Calculated properties

Substitutional As on the O site in beta-gallium oxide (3-fold O site (2 tetrahedral Ga neighbors), q = +1, without phonon–carrier scattering, n$_{def}$ = 1e20 cm⁻³, isotropic average) was studied in PBEsol (partly with r²SCAN force constants) + T-matrix and Boltzmann transport (remark: the same calculation in r2SCAN missed its lab check on dopants that give free carriers; the defect's scattering is probably a little low), where its κ$_L$ (300 K, defect IFC perturbation only) equals 13.0 W m⁻¹ K⁻¹.